Within r2SCAN+rVV10, the (11-23) surface of ZnGeTe2 (P3m1, trigonal) is found to have an E_surf of 0.49 J m⁻².

The (02-21) surface of Sr3LuInO6 (R-3c, rhombohedral) was studied in r2SCAN, where its E_surf equals 1.22 J m⁻².

Within r2SCAN, the (331) surface of half-Heusler ZrNiSb (nonmagnetic calculation) is found to have an E_surf of 1.19 J m⁻².

Within r2SCAN, the (02-21) surface of Pd3Cu (P-3m1, trigonal) is found to have an E_surf of 1.53 J m⁻².

Within r2SCAN+D4, the (0001) surface of ZrF2 (P63/mmc) is found to have an E_surf of 0.11 J m⁻².

Within r2SCAN, the (110) surface of Ti15Sn4WO40 (P1) is found to have an E_surf of 0.99 J m⁻².

The (102) surface of CuInI2 (I-42d, tetragonal) was studied in r2SCAN+rVV10 (remark: perhaps lowered by a distortion), where its E_surf equals 0.18 J m⁻².

The (001) surface of Nd8O9Se3 (C2/m, monoclinic) was studied in r2SCAN, where its E_surf equals 0.56 J m⁻².

Within r2SCAN, the (331) surface of Hf3Cu2Ag (Fd-3m, cubic) is found to have an E_surf of 1.79 J m⁻².

The (105) surface of Sr29La2O32 (I4/mmm, tetragonal) was studied in r2SCAN, where its E_surf equals 0.93 J m⁻².

Within r2SCAN+rVV10, the (11-1) surface of Li9MgIrPd7In6 (P2, monoclinic) is found to have an E_surf of 1.13 J m⁻².

The (0001) surface of WSi2N4 (R3m, rhombohedral) was studied in r2SCAN+rVV10, where its E_surf equals 0.21 J m⁻².

The (151) surface of Ca6Dy4As6S3 (C2/m, monoclinic) was studied in r2SCAN, where its E_surf equals 0.57 J m⁻².

The (20-23) surface of Rb2Na (P6_3/mmc, hexagonal) was studied in r2SCAN+rVV10 (remark: perhaps lowered by a distortion), where its E_surf equals 0.10 J m⁻².

The (010) surface of Ag3Al5S9 (Cc, monoclinic) was studied in r2SCAN+rVV10, where its E_surf equals 0.32 J m⁻².

Within r2SCAN, the (100) surface of chalcopyrite MgGeAs2 is found to have an E_surf of 0.79 J m⁻².

Within r2SCAN, the (113) surface of BaCu5Si3 (Cmcm, orthorhombic) is found to have an E_surf of 1.08 J m⁻².

Within r2SCAN, the (10-1) surface of TlLu7Ge4O20 (Pc) is found to have an E_surf of 1.00 J m⁻².

The (10-17) surface of Na3Sc8Zr3S16 (R3m, rhombohedral) was studied in r2SCAN, where its E_surf equals 0.64 J m⁻².

The (10-10) surface of AcI3 (P6_3/m, hexagonal) was studied in r2SCAN, where its E_surf equals 0.09 J m⁻².

The (10-11) surface of YZrWOs3 (P63mc) was studied in r2SCAN, where its E_surf equals 2.55 J m⁻².

Within r2SCAN, the (11-4) surface of Ca4ScGaAl2O10 (P2_1/c, monoclinic) is found to have an E_surf of 1.44 J m⁻².

Within r2SCAN, the (10-10) surface of PdPtIn2 (P-3m1) is found to have an E_surf of 0.92 J m⁻².

The (11-22) surface of Lu2OsAl3 (P6_3/mmc, hexagonal) was studied in r2SCAN, where its E_surf equals 1.56 J m⁻².

Within r2SCAN, the (10-12) surface of ordered Ta0.5Nb0.5C (P6_3/mmc, hexagonal) is found to have an E_surf of 2.39 J m⁻².

Within r2SCAN, the (301) surface of TiPt8 (I4/mmm, tetragonal) is found to have an E_surf of 1.86 J m⁻².

The (201) surface of O-form P2O5 was studied in r2SCAN, where its E_surf equals 0.65 J m⁻².

Within r2SCAN+rVV10, the (10-14) surface of MgZrSb2 (R-3m, rhombohedral) is found to have an E_surf of 0.62 J m⁻².

Within r2SCAN, the (113) surface of WAlGe (Fdd2, orthorhombic) is found to have an E_surf of 1.86 J m⁻².

The (101) surface of Pb4Pt3Sn5O24 (P2, monoclinic) was studied in r2SCAN+rVV10 (remark: may be polar), where its E_surf equals 1.58 J m⁻².

The (201) surface of Ca24Mg7PtO32 (C2/m) was studied in r2SCAN, where its E_surf equals 0.70 J m⁻².

Within r2SCAN, the (11-20) surface of Tb6FeSb2 (P-62m, hexagonal) is found to have an E_surf of 0.95 J m⁻².